First-principles data

Within WC, Na$_2$MoOF$_5$ in #107 is found to have a mean atomic volume of 14.9 Å³ per atom.

Within r²SCAN+rVV10, Al$_2$AsSbO$_8$ in #65 is found to have a directionally averaged hole effective mass (harmonic mean) of 1.307 m₀.